Computed values

Crystal & Space group & Functional & Density of electronic states g(E) within roughly 0.4 eV on either side of the Fermi level [states/eV per atom] \\
\hline
Ga2Cu2Y & Fmmm & DFT-LDA & 0.471 \\